Computed values

r2SCAN+rVV10 gives layered hexagonal (held flat) AlN with In on 16.7% of the cation sites (clamped to the wurtzite phase's (0001) plane at +3% biaxial strain, one quasi-random Al40In8N48 cell) an effective coordination number of Al of 3.8, an average bond length l_av of Al of 1.891 Å, an effective coordination number of In of 4.4, an average bond length l_av of In of 2.109 Å, an effective coordination number of N of 3.7 and an average bond length l_av of N of 1.913 Å.

r2SCAN with HSE06 band edges gives an arsenic interstitial defect in orthorhombic Si2CN4 (space group Aea2) (under the most favourable growth conditions for the dopant, Δμ_As = 0 eV relative to the elemental phase) (remark: a lower state may be missing; not checked against measurements) an E_f(q = +1, E_F = E_VBM) of 1.52 eV, an E_f(q = 0, E_F = E_VBM) of 3.76 eV, an E_f(q = -1, E_F = E_VBM) of 6.71 eV, an E_f(q = -2, E_F = E_VBM) of 11.07 eV and a defect formation enthalpy with the Fermi energy at midgap of 3.76 eV.

ωB97X-D3(BJ) predicts that gaseous SiHEt (name: ethylhydridosilicon) has a Si–H interatomic distance (central atom to ligand) of 1.523 Å, a Si–C interatomic distance (central atom to ligand) of 1.889 Å and a θ(C–Si–H) of 94 deg.

PBEsol ΔSCF on r2SCAN+rVV10 geometries predicts that a C atom (bonded to H and 2 C; one of 3 alike) of intact adsorbed benzene on adsorbate-free Co(0001) (adsorption density 1.19 nm⁻²) (remark: its lab check passed, but had no case like this) has a BE(C 1s) relative to the Fermi edge with single-line experimental calibration of 284.71 eV.

HSE06 predicts that C_i near the SiO2/4H-SiC(1-100) interface (3.9 Å into the 4H-SiC from interface 1, bonded to 1 C + 2 Si at charge +2, bonded to 1 C + 3 Si at charge -2) (remark: one site in one model) has a M_tot (spin) for charge state +2 of 0.00 μB, a shortest bond length of the C atom, to C, charge state +2 of 1.255 Å and an IAO partial charge on C (charge state +2) of -0.30 e.

r2SCAN+rVV10 gives the reaction Si-O + HCl → Si-Cl + H-O of one molecule with one Si-O bond in a-Si2N2O (min. found across such bonds) (remark: barely checked against measurements; a learned potential made the glass; probably about 0.2 eV too low, to judge by coupled cluster on molecules; the molecule may have easier ways to react; the attacked bond doesn't fully break) a reaction barrier measured from the free molecule and the empty glass of 0.33 eV.

PBEsol at r2SCAN's lattice predicts that a substitutional nitrogen impurity at the oxygen site in zircon-type HfSiO4 (charge 0, Cs symmetry, atom: the defect's N, with 1 Si and 2 Hf as neighbours) has a highest local vibrational mode (LVM) frequency with only this atom allowed to move of 887 cm⁻¹.

ωB97M-V/SMD//B3LYP-D4 with no outer waters gives aqueous [In(HO2)2(H2O)5]⁺ (capped octahedral, singlet, ligand bound by 2 O, protonated at O ×2; ligand, in any protonation state: peroxide) a partial charge on In from IAO population analysis of 1.58 e, a mean intrinsic atomic orbital (IAO) charge per HO2 ligand of -0.61 e, an average intrinsic atomic orbital (IAO) charge per coordinated water molecule of 0.13 e and a partial charge on the most positive H atom from intrinsic atomic orbital analysis of 0.438 e.

optB88-vdW//r2SCAN+rVV10 gives the reaction thiophene → C4H3S* + H* (by C-H scission) on clean ruthenium (0001) surface (simulation cell cross-section 1.01 nm²) (remark: r2SCAN+rVV10 missed its lab check on barriers) a reaction barrier from the adsorbed state of 0.90 eV and an apparent activation energy relative to the separated reactants of -1.54 eV.

r2SCAN ΔSCF gives an In atom (neighbours O at 2.09, 2.09, 2.14 and 2.30 Å; H at 1.84 Å; nearest metal Ga at 3.14 Å; 1.84 Å from the defect) at an O vacancy holding one H (charge -1; as H on metal; the missing O was bonded to 1 In, 2 Ga and 1 Zn; nearest metals Ga at 2.0 Å, Zn at 2.0 Å, Ga at 2.2 Å, In at 2.4 Å and Zn at 3.3 Å) in amorphous InGaZnO4 (remark: not checked against measurements; a learned potential made the glass; it may ionize in a larger cell; metals trap two of the electrons, and in HSE06 such forms are almost never as stable as charge +1; without the cell's charged background, about 0.2 eV higher per unit of positive charge) a XPS chemical shift ΔE_b of the In 3d level relative to its mean in the defect-free film of -0.44 eV.

optB88-vdW//r2SCAN+rVV10 gives the reaction Ru(EtCp)2 → C14H17Ru* + H* (by C-H scission; Ru(EtCp)2 = bis(ethylcyclopentadienyl)ruthenium) at a full inhibitor layer of butanal (bound by butanal → C4H7O* + ½ H2; 5.9 per nm²), less one molecule per cell, on clean molybdenum (110) surface (simulation cell cross-section 1.54 nm²) (remark: not checked against measurements) an apparent activation energy relative to the separated reactants of 1.18 eV, a reaction barrier from the adsorbed state of 2.08 eV, a ΔE‡ shift of the TS level by the inhibitor (inhibited − uninhibited, best site on each) of 3.66 eV and an adsorbed-product state energy with respect to the isolated reactants of 0.48 eV.

rev-vdW-DF2 predicts that the surface reaction CH3NC(CH3)O(ads) + O(ads) → CH3C(O)NCH2(ads) + OH(ads) on Rh(111) has a transition-state C–H bond length for the bond being broken of 1.44 Å, a r(H···O) of the newly forming bond in the transition structure of 1.44 Å, a magnitude of the imaginary vibrational wavenumber at the saddle point, slab kept rigid of 1401 cm⁻¹, a q_ads(TS), net Bader charge of -1.02 e and a zero-point energy contribution to the forward activation barrier of -0.18 eV.